First-principles data

Formula, Space group, Theory, Resistivity times mean free path along worst axis [×10⁻¹⁶ Ω m²]
AgAuCaZn2, #44, r2SCAN, 13.3
GaPd6Sb2, #189, r2SCAN, 29.4
BaBi3Sn2, #59, r2SCAN+rVV10, 136
Au3Rh2Ti3, #189, r2SCAN, 18.1
BiLa3NTe, #11, r2SCAN+rVV10, 53.2
B2CFe2Sc2, #12, r2SCAN, 65.3
In3Sn3Y2, #47, r2SCAN, 12.5
W3Rh5, Cmmm, r2SCAN, 11.1